Simulation summary

At the r2SCAN meta-GGA level, La6Sn3O2 [I4/mmm] (+0.8% biaxial strain in the (001) plane) shows a unit-cell edge length a of 4.959 Å, a c-axis lattice parameter of 26.40 Å, a mass density of 6.247 g/cm³, an average distance from each atom to its closest neighbor of 2.723 Å, a minimum first-shell distance around La of 2.434 Å and a d_max from La to its first coordination shell of 2.540 Å.

At the DFT (PBEsol) level, Ni [Fm-3m] (+1.5% biaxial strain in the (110) plane) shows a mass density of 9.216 g/cm³, an average distance from each atom to its closest neighbor of 2.423 Å, a minimum first-shell distance around Ni of 2.423 Å, a d_max from Ni to its first coordination shell of 2.484 Å and a strain perpendicular to the (110) plane of -0.988 %. In experiments on unstrained Ni (fcc, Fm-3m), the density is 8.9 g/cm³ (298 K).